We ran PBEsol on Hf-substituted perovskite SrTiO3 (2 Hf on Ti sites per 8 formula units) (one quasi-random cell, stress-free, space group Cc, pseudocubic axes a ≤ b ≤ c) (remark: not checked against measurements; functionals give different space groups; the cell is polar, so this may be a frozen ferroelectric's response; omits the quantum motion that keeps real SrTiO3 non-polar; includes local shifts around the defects) and found that its polarization estimated from nominal ionic charges is 15.6 μC/cm2.
We ran rev-vdW-DF2 on the reaction Al(CH3CH(CH2)CH3)2(dmap)* → Al(CH3CH(CH2)CH3)2* + dmap* on Al/Ni-terminated NiAl(110) (dmap: 1-dimethylamino-2-propoxide) (remark: this method missed its lab check; only an estimate, as no saddle converged) and found that its activation energy from the adsorbed reactant is 0.84 eV and its ETS relative to the gas-phase reactant is -1.00 eV.
When the reaction BH* → B* + H* on W(110) is calculated with RPBE//rev-vdW-DF2, the activation energy from the adsorbed reactant is 0.58 eV.
We ran HSE06 on r2SCAN geometries on an O atom (bonded to 2 In and 1 Ga; to 3 In and 1 Ga without the defect; 1.97 Å from the defect) at interstitial H (charge -1; as a hydroxyl; nearest metals Zn at 2.4 Å, In at 2.6 Å, In at 2.6 Å, Zn at 2.8 Å and In at 3.2 Å) in am-InGaZnO4 (remark: such values missed their lab check; a learned potential made the glass; it may ionize in a larger cell; metals trap two of the electrons, and in HSE06 such forms are almost never as stable as charge +1; includes a lasting rearrangement of the glass) and found that its ¹⁷O quadrupolar coupling constant C_Q is 3.26 MHz.